At the r2SCAN+rVV10 level, Pb$_{5}$S$_{2}$Se$_{2}$Te (space group R3m) (-1% uniaxial strain along [0001]) shows an E$_{strained}$ − E$_{unstrained}$ of 0.429 meV/atom and a uniaxial stress (tension positive) of -0.470 GPa.
According to HSE, AlPd$_{5}$ (space group P4/mmm) has a computed band gap of 0.00 eV.
At the GGA-PBEsol level, GaAlAu$_{4}$Mg$_{2}$Ca$_{2}$ (space group C222) (-1.5% biaxial strain in the (010) plane) (remark: without LO-TO splitting) shows a highest-frequency Γ mode without LO–TO splitting of 335 cm^-1.
According to GGA-PBEsol, Al$_{2}$Ag$_{2}$SO$_{3}$ (space group Pc) has a harmonic mean of the directional hole effective masses of 2.301 m0, a Voigt–Reuss–Hill shear modulus of 22.22 GPa, an E$_{Hill}$ of 61.44 GPa, a maximum zone-centre vibrational frequency of the computational cell of 874.6 cm^-1, an alloy formation enthalpy from the Pna21 parent compounds AgAlO$_{2}$ and AgAlS$_{2}$ of -5.922 meV/atom and a Voigt-Reuss-Hill Poisson ratio ν$_{VRH}$ of 0.383.
According to DD-r2SCANH, Li$_{2}$KP (space group R-3m) has a computed band gap of 1.81 eV.
According to CHGNet 0.3.0 (machine-learned potential), Heusler MnCo$_{2}$Sb (at 1.5 GPa) has an average volume per atom of 13.4 Å³ per atom.
According to HSE, GaAlPd$_{2}$ (space group P4/mmm) has a formation energy of -0.90 eV atom⁻¹.
According to PET-OMAD-S (machine-learned potential), CdHgSSe (space group Pmm2) has an average volume per atom of 26.7 Å³ per atom.
According to rev-vdW-DF2, SnInZn (space group P4/nmm) has a formation energy of 0.10 eV atom⁻¹.
At the r²SCAN level, CeFeGe3 (space group I4mm) (-1% uniaxial strain along [001]) shows a unit cell dimension a of 4.273 Å, a lattice constant c of 9.790 Å, a density of 7.690 g/cm³, a mean nearest-neighbor separation of 2.432 Å, a smallest first-neighbour distance of germanium of 2.233 Å and a distance from germanium to the furthest atom in its first coordination sphere of 2.312 Å. Experiment gives unstrained CeFeGe3 (BaNiSn3 type, I4mm) a = 4.332 Å.
At the PET-MAD-S 1.6 (machine-learned potential) level, Ta2HfSi2C5 (space group P3m1) shows a Voigt–Reuss–Hill shear modulus of 88.98 GPa, an E$_{Hill}$ of 232.3 GPa, a c$_{11}$ of 346.7 GPa, a c$_{12}$ of 109.6 GPa, a c$_{13}$ of 121.6 GPa and a c$_{33}$ of 399.1 GPa.
At the r2SCANh level, Er$_{2}$Ba$_{2}$O$_{5}$ (space group C2/m) (+2.25% biaxial strain in the (010) plane, other dimensions held) shows a largest atomic spin magnetic moment of 2.969 μ_B.